DFT results

Formula & Symmetry & Case & Functional & Remark & Result \\
\hline
bare monoclinic HfO2(-111) & - & surface Hf atom (bonded to 6 O, and to F of the adsorbate; 1.2 Å below the adsorbate-free surface's top heavy atom) beside intact adsorbed hexafluorobutadiene, coverage 0.76 per nm² & PBEsol ΔSCF on r2SCAN+rVV10 geometries & its lab check passed, but had no case like this; its calibration, in a metal, may not carry over; at best metastable, as a reacted form is lower; less sure for a transition metal in a compound & binding energy E$_b$ of the hafnium 4f7/2 level with respect to the vacuum level of the surface without adsorbates (calibrated to one measured line) 21.54 eV \\
a-In-Zn-O (cation ratio In:Zn = 1:2) & - & Zn atom (bonded to 4 O; 3.05 Å from the defect) at interstitial H (charge +1; as a hydroxyl; nearest metals Zn at 2.3 Å, Zn at 2.4 Å, Zn at 2.6 Å, Zn at 2.6 Å and Zn at 2.6 Å) & HSE06 on r2SCAN geometries & such values missed their lab check; a learned potential made the glass & C_Q(⁶⁷Zn) 28.3 MHz \\
(001) silicon with HfO$_2$ over an interlayer of SiO$_2$ & - & Si atom (bonded to 1 B at 2.05 Å and 3 Si at 2.38 to 2.39 Å; bonded to the added B; 1.7 Å into the Si from the Si/SiO2 interface at the channel's upper face) at a Si dangling bond (backed by two Si and one O) with B in place of the Si (charge 0; 1.0 Å into the Si from the Si/SiO2 interface at the channel's upper face) in a stack & HSE & one small model of the interface & IAO-derived net atomic charge q(Si) in the ground state -0.02 e \\
amorphous In-Zn oxide (In:Zn = 5:1) & - & O atom (bonded to 3 In; 2.17 Å from the defect) at interstitial H (charge +1; as a hydroxyl; nearest metals Zn at 2.4 Å, In at 2.7 Å, In at 2.8 Å, In at 3.0 Å and In at 3.5 Å) & LAK on r2SCAN geometries & such values missed their lab check; a learned potential made the glass & ¹⁷O quadrupole coupling constant (C_Q) 4.74 MHz \\
gas-phase reaction In(CH$_3$)$_3$ + H$_2$O$_2$ → In(CH$_3$)$_2$(OOH) + CH$_4$ & - & - & transition-state theory with Eckart tunneling on ωB97M-V//ωB97X-D3(BJ) & this method missed its lab check on rates & log10 of the fraction of collisions leading to reaction at 100 °C (high-pressure limit) -8.8; log10 of the fraction of collisions leading to reaction at 200 °C (high-pressure limit) -8.0; log10 of the fraction of collisions leading to reaction at 300 °C (high-pressure limit) -7.5; log10 of the fraction of collisions leading to reaction at 400 °C (high-pressure limit) -7.0 \\
Cu (copper) & #225 & random distribution of Br on the Cu sublattice, 2.9 defects per 100 lattice sites & GGA-PBEsol & - & N(E$_F$) 0.29 states/(eV atom) \\
an O vacancy near the interface of SiO2 on Si0.75Ge0.25(110) strained to Si & - & 0.1 Å into the Si0.75Ge0.25 from interface 1, total charge 0, reaction: Si-Si + H2 → Si-H + H-Si & HISS + transition-state theory with a kT/h prefactor & one path at one site in one model; not checked against measurements & base-10 logarithm of the zero-point-corrected forward rate in s⁻¹ at 125 °C -17.0; base-10 logarithm of the zero-point-corrected forward rate in s⁻¹ at 400 °C -4.5; log10 of the ZPE-corrected reverse rate constant in s⁻¹ at 125 °C -20.3; log10 of the ZPE-corrected reverse rate constant in s⁻¹ at 400 °C -6.5 \\
the reaction ZrF2* → ZrF* + F* on Al-terminated D023-ZrAl3(110) & - & - & rev-vdW-DF2 & this method missed its lab check; the saddle has no imaginary mode on a rigid slab & activation energy from the adsorbed reactant 0.91 eV \\
addition of neutral C$_3$H$_4$O$_4$ to [ReO$_3$(OH)(H$_2$O)] yielding [ReO$_3$(C$_3$H$_3$O$_4$)(H$_2$O)$_2$] in aqueous medium & - & ligand, in any protonation state: malonate & r2SCAN-D4/SMD//B3LYP-D4 with 12 explicit outer waters & not checked against measurements, and ωB97M-V/SMD's mean absolute error on binding constants is 2.5 log units; a species may have a lower form & base-10 logarithm of the equilibrium constant at 25 °C -4.1 \\
rutile germanium dioxide & - & complex of arsenic on the germanium site and nitrogen on the oxygen site, lowest-energy structure taken separately for each charge & HSE & the supercell may bias an open shell's anisotropy; not checked against measurements & thermodynamic transition level ε(+1/0) relative to the valence band maximum at a hydrostatic volumetric strain of -1.5% 1.529 eV; thermodynamic transition level ε(+1/0) relative to the valence band maximum at a hydrostatic volumetric strain of +1.5% 1.551 eV; (+1/0) charge transition level above the VBM at -2% biaxial strain in the (001) plane 1.540 eV; (+1/0) charge transition level above the VBM at +2% biaxial strain in the (001) plane 1.541 eV; CTL (+1/0) referenced to the valence band edge at -1% strain, uniaxial loading along [100] 1.547 eV; CTL (+1/0) referenced to the valence band edge at +1% strain, uniaxial loading along [100] 1.547 eV \\
Si(100)-(2×1), with one OH and one H on each dimer, and every OH on the same side of the row & - & reaction O-H* + O-SiH3* → (O)2SiH2* + H2 (later ligand exchange; following O-H* + SiH3(NiPr2) → O-SiH3* + HNiPr2; the grafted Si is bonded to one O of the surface), 1.18 nm² cell & transition-state theory on RPBE//r2SCAN+rVV10 & r2SCAN+rVV10 missed its lab check on barriers; may be largely strain & log₁₀ k at 100 °C (barrier crossing, k in s⁻¹) -10.9; log₁₀ k at 200 °C (barrier crossing, k in s⁻¹) -6.3; log₁₀ k at 300 °C (barrier crossing, k in s⁻¹) -3.3; log₁₀ k at 400 °C (barrier crossing, k in s⁻¹) -1.1 \\
bare Mo(110) surface & - & O atom (bonded to C and Hf) of intact adsorbed Hf(OtBu)4, surface coverage 0.65 nm⁻² & RPBE ΔSCF on r2SCAN+rVV10 geometries & its lab check passed, but had no case like this & binding energy of the O 1s photoemission line (zero at the Fermi level, calibrated using one measured line) 531.05 eV \\
monoclinic ZrO2 & P21/c & Nb on Zr's site next to a vacancy of O, charge -1, spin 1, on the O site with 4 Zr at a mean 2.21 Å, about C1 symmetry, nucleus: O with 3 Zr at 2.05 to 2.15 Å, 3.58 Å from the atom with the most spin & DD-PBE0 on HSE06 geometries & - & ¹⁷O isotropic hyperfine coupling constant -2.82 MHz; ¹⁷O dipolar hyperfine coupling T (A∥ = a$_{iso}$ + 2T) -1.38 MHz; oxygen-17 quadrupole coupling constant (QCC) -0.70 MHz; integrated spin magnetization in the atom's Voronoi volume 0.029 electrons \\
one H atom on free-standing graphene with a 21.8° tilt boundary of pentagons and heptagons & - & at the transition state for passing through & r2SCAN+rVV10 & bonds of the sheet break open & total spin moment M$_s$ 1 μ_B \\
In-Ga-Zn oxide (amorphous, 1:1:4 metal atomic ratio) & - & In atom (bonded to 6 O; to 5 O without the defect; 3.09 Å from the defect) at an O vacancy (charge +2; the missing O was bonded to 1 Ga and 3 Zn; nearest metals Ga at 1.8 Å, Zn at 2.0 Å, Zn at 2.3 Å, Zn at 2.5 Å and Ga at 2.9 Å) & r²SCAN & not checked against measurements; a learned potential made the glass; without the cell's charged background, about 0.2 eV higher per unit of positive charge; with the core hole its sign may differ & In 1s XPS binding energy shift (initial-state approximation) referenced to the mean of all In sites in the defect-free film -0.18 eV; initial-state In 1s core-level shift (CLS) from the same atom's binding energy in the pristine structure -0.11 eV \\
single platinum adatom at the B-type step edge, with its triangular microfacet, on aluminum (111) & - & - & transition-state theory on RPBE with r2SCAN+rVV10's prefactor & the same calculation in r2SCAN+rVV10 missed its lab check on barriers; the adatom is metastable, as it's lower once it enters or rearranges the surface; the prefactor is assumed, and may be tenfold off & hop frequency per pathway on the terrace at 25 °C 2.5e+10 s⁻¹; hop frequency per pathway on the terrace at 100 °C 6.1e+10 s⁻¹ \\
NH3 adsorbed on Sc/Si-terminated ScSi(010) (axes c < a < b) & - & - & detailed balance with unit sticking on RPBE//rev-vdW-DF2 & the same calculation in rev-vdW-DF2 missed its lab check on binding energies & log₁₀ of the desorption rate coefficient in s⁻¹ at 200 °C 8.6; log₁₀ of the desorption rate coefficient in s⁻¹ at 300 °C 9.6; log₁₀ of the desorption rate coefficient in s⁻¹ at 400 °C 10.3 \\
monoclinic ZrO$_2$, space group P21/c, with Zn on 6.25% and Mo on 6.25% of cation sites & - & σ = 0, single SQS configuration, Zr$_{28}$Zn$_2$Mo$_2$O$_{64}$ & r2SCAN+rVV10 & - & mean net Bader charge of Zn 1.41 e; mean net Bader charge of Zr 2.68 e; mean net Bader charge of Mo 2.85 e; mean net Bader charge of O -1.31 e \\
cubic SrTiO$_3$ (Pm-3m) with Ce at 12.5% of the Ti positions and a dopant density of 2.1 × 10²¹ /cm³ & - & periodic charge-neutral doping, pristine r2SCAN lattice constants, SOC not included & r²SCAN & not checked against measurements; forms that distort the whole host were lower & doping-induced shift of the lowest VBM-derived level -0.191 eV; spectral weight of the lowest VBM-derived level 8 %; shift caused by doping in the second lowest of the levels split from the top of the valence band -0.087 eV; spectral weight of the second-lowest sublevel of the split valence band edge 90 % \\
cubic boron arsenide & #216 & vanadium on the boron site, lowest-energy structure taken separately for each charge & DD-r2SCAN & not checked against measurements & V$_{rel}$ (q = 0) 17.9 Å^3; slope of the defect formation energy versus biaxial strain in the (001) plane (tensile positive) for charge state 0 -250 meV/%; slope of defect formation energy vs. axial tensile strain, uniaxial stress in the [110] direction, q = 0 -123 meV/% \\
In-Ga-Zn oxide (amorphous, 3:1:1 metal atomic ratio) & - & O atom (neighbours Ga at 1.82 Å (which has 5 O), Ga at 1.85 Å (4 O), In at 2.47 Å (6 O); 2.35 Å from the defect) at an O vacancy with one H 2.8 Å away (charge -1; as H on metal; the missing O was bonded to 3 In; the metals nearest to the vacant site are In at 1.6 Å, In at 1.8 Å, In at 2.3 Å, In at 3.2 Å and Ga at 3.6 Å) & LAK on r2SCAN geometries & such values missed their lab check; a learned potential made the glass; it may ionize in a larger cell; metals trap two of the electrons, and in HSE06 such forms are almost never as stable as charge +1 & ¹⁷O quadrupole coupling constant (C_Q) 5.04 MHz; EFG asymmetry parameter η 0.22 \\
gas-phase ion-pair formation e⁻ + MnCp(CO)(CNMe) → MnCp(CO)⁺ + CNMe⁻ (as loosely held pieces) + e⁻ & - & CNMe: methyl isocyanide & ωB97M-V//ωB97X-D3(BJ) & not checked against measurements; a ground state's spin is unsure & thermodynamic threshold energy at 0 K 7.38 eV \\
Sn diffusion along the coincidence-site-lattice interface between Rh(111) and O-terminated α-quartz SiO$_2$(0001) & - & 13:4 supercell match, relative rotation 13.9°, with the strain (-1.5% and -1.5%) applied to SiO$_2$ & RPBE & the same calculation in r2SCAN missed its lab check; an idealized interface; metastable, as the host can rebuild around the defect & segregation energy referenced to the solute's lowest-energy site in bulk Rh (negative values favor segregation) -0.89 eV \\
luzonite-type Ga$_{0.75}$Al$_{0.25}$As & - & copper on the gallium site, ordered phase of the alloy & HSE & this method missed its lab check & most positive stable charge state 0.00 e; lowest charge state that is stable -2 e \\
alpha-alumina & - & complex of magnesium on the aluminum site and nitrogen on the oxygen site, charge -1, spin 1/2, about C1 symmetry, nucleus: Al with 1 N at 1.86 Å and 5 O at 1.86 to 2.01 Å, 1.86 Å from the atom with the most spin & HSE & the isotropic part lacks core polarization & principal ²⁷Al hyperfine coupling of smallest magnitude -31.9 MHz; intermediate-magnitude principal value of the ²⁷Al hyperfine tensor -33.5 MHz; largest-magnitude principal value of the ²⁷Al hyperfine tensor -34.2 MHz \\
Si$_2$N$_2$O/Si(001) & - & O atom (bonded to 3 Si at 1.77 to 1.87 Å; 0.7 Å from the defect's centre; 3.2 Å into the amorphous Si2N2O from the interface) at an N vacancy (charge +1; 2.7 Å into the amorphous Si2N2O from the interface) in a stack & PBEsol ΔSCF on HSE06 geometries & atoms' shifts narrowly missed their lab check; one small model of the interface; atoms move off their sites & O 1s core-level shift with respect to the mean binding energy in the interior of a-Si$_2$N$_2$O without the defect 1.85 eV; O 1s core-level shift in the initial-state approximation, relative to the average for atoms inside the amorphous Si$_2$N$_2$O in the absence of the defect 2.42 eV; final-state shift ΔE$_{FS}$(O 1s) vs. the mean line inside a-Si$_2$N$_2$O without the defect -0.57 eV \\
In-Ga-Zn oxide (amorphous, 2:1:2 metal atomic ratio) & - & Zn atom (bonded to 4 O and 1 H; to 5 O without the defect; 1.86 Å from the defect) at an O vacancy holding one H (charge +1; as H on metal; the missing O was bonded to 2 Ga and 1 Zn; nearest metals Ga at 1.7 Å, Zn at 2.1 Å, Ga at 2.8 Å, Zn at 2.9 Å and In at 3.4 Å) & r²SCAN & such values missed their lab check; a learned potential made the glass; includes a lasting rearrangement of the glass & C_Q(⁶⁷Zn) 12.3 MHz; EFG asymmetry parameter η 0.64 \\
InSb (F-43m) with C on 6.25% of the In sites (9.0×10²⁰ cm⁻³) & - & periodic array of neutral dopants, at the undoped r2SCAN+rVV10 lattice & r²SCAN & not checked against measurements & mean stress-free linear lattice strain -1.171 %; relative change in lattice parameter per unit dopant concentration -12.98 Å^3; theoretical ΔE$_g$ from dopant-induced strain only 0.214 eV \\
amorphous SiO$_2$ surface carrying 4.1 × 10¹⁴ OH/cm² & - & band of the antisymmetric Si-O stretch of O bonded to two Si (one mode per cell) at the reacting site before the step O-H* + O-Si(nPr)Cl2* → (O)2Si(nPr)Cl* + HCl (earlier: Si(nPr)Cl3 binds at O-H and loses Cl as HCl), 1.5 nm² per periodic cell & r2SCAN+rVV10 & not checked against measurements; one small patch, and a learned potential made the glass & infrared intensity per cell for polarization perpendicular to the surface 230 km/mol \\
stepped V(110) surface with a single Sb adatom at a close-packed step & - & - & transition-state theory on PBEsol & the same calculation in r2SCAN+rVV10 missed its lab check on barriers & periphery-diffusion hopping rate per path along the foot of the step at 25 °C 110000 s⁻¹; periphery-diffusion hopping rate per path along the foot of the step at 100 °C 3.3e+06 s⁻¹; periphery-diffusion hopping rate per path along the foot of the step at 250 °C 1.6e+08 s⁻¹; periphery-diffusion hopping rate per path along the foot of the step at 400 °C 1.3e+09 s⁻¹ \\
reaction Ir(MeCp)(cod)* → Ir(MeCp)* + cod* on Ir(111) precovered with 0.6 (MeCp) per nm² & - & 1.61 nm² cell, cod: 1,5-cyclooctadiene & harmonic transition-state theory on RPBE//rev-vdW-DF2 & DFT didn't follow the whole path; may be too fast, as any rise to the separated fragments isn't counted; the reactant is unbound in this method, so this means little & log10 k$_{fwd}$ (s⁻¹) at 200 °C -12.6; log10 k$_{fwd}$ (s⁻¹) at 300 °C -8.1; log10 k$_{fwd}$ (s⁻¹) at 400 °C -4.9 \\
sphalerite (zinc sulfide) & - & complex of aluminum on the zinc site and an interstitial hydrogen atom, charge 0, atom: Al with 1 H at 1.64 Å and 4 S at 2.32 to 2.56 Å, part of the defect & PBEsol ΔSCF on r2SCAN geometries & such values missed their lab check, which had only other elements & Al 2p core-level shift with respect to Al_Zn in the +1 charge state -1.04 eV \\